Simulation summary

the gas-phase dissociation HiPr-amd → (CH3)2CHNC(CH3)NH + iPr (parent molecule: N,N'-diisopropylacetamidine) was studied in B2GP-PLYP-D3(BJ)//ωB97X-D3(BJ) (remark: not checked against measurements), where its bond dissociation energy at 0 K equals 3.43 eV.
Within ωB97M-V//ωB97X-D3(BJ), the gas-phase dissociation PhNHMe → C6H6N (SMILES [NH]c1ccccc1) + CH3 (parent molecule: N-methylaniline) (remark: not checked against measurements) is found to have a bond dissociation energy at 0 K of 3.11 eV.